Calculated properties

We ran HSE06 on a (110) slab of Mg4Ag5Zn (P4/mmm) (thickness t = 9.2 Å) (remark: doubtful: it includes the strain energy of another functional's geometry) and found that its surface energy is 0.9 J m-2.

We ran PET-MAD-S 1.6 (machine-learned potential) on a (101) slab of Zr4PtSi (P4/mcc) (thickness t = 4.2 Å) and found that its surface energy is 1.8 J m-2.